{"compound": "CsScTl2Cl6", "space_group": "R3", "system": "barium dopant on a cesium site (Ba_Cs), site fraction 1/4", "method": "PBEsol", "unit-cell edge length a [angstrom]": 7.646, "length of lattice vector c [angstrom]": 19.33, "average distance from the dopant site to its 6 nearest neighbors [angstrom]": 3.066, "change in average atomic volume [%]": -2.760}